Calculated properties

RbEr(SeO3)Cl2 [P21/c, No. 14]; HSE06 (remark: 4f levels left out); calculated E_gap 5.95 eV